crystal & theory & remark & result \\
\hline
step in which adsorbed CHCHCHCHCHO and adsorbed O react to give adsorbed CHCCHCHCHO and adsorbed OH on Mo(110) & harmonic transition-state theory on r²SCAN+rVV10//rev-vdW-DF2 & the same calculation in rev-vdW-DF2 missed its lab check on barriers & log10 of the forward rate constant in s⁻¹ at 200 °C, per site at unit coverages -2.3; log10 of the forward rate constant in s⁻¹ at 300 °C, per site at unit coverages 0.5; log10 of the forward rate constant in s⁻¹ at 400 °C, per site at unit coverages 2.5; log10(k_rev/s⁻¹) at 300 °C, per site at unit coverages 3.5 \\
dissociation of adsorbed CH2CCHCH into adsorbed CHCHCCH and H on Ru(10-15) & harmonic transition-state theory on r²SCAN+rVV10//rev-vdW-DF2 & the same calculation in rev-vdW-DF2 missed its lab check on barriers & log10 k_fwd (s⁻¹) at 200 °C 8.6; log10 k_fwd (s⁻¹) at 300 °C 9.4; log10 k_fwd (s⁻¹) at 400 °C 10.0; log10(k_rev/s⁻¹) at 300 °C, per site at unit coverages 4.9 \\